First-principles data

Task: estimate the SCAN result for Ir3RhP4S4 (R3) (remark: doubtful: it includes the strain energy of another functional's geometry).
Answer: energy of mixing from IrPS and RhPS in the P213 structure -0.623 meV/atom